DFT results

According to HSE12, CsRbTeF4Br2 (space group I-4m2) has an enthalpy of mixing ΔH_mix from the I4/mmm end members Rb₂TeF₄Br₂ and Cs₂TeF₄Br₂ of 2.565 meV per atom.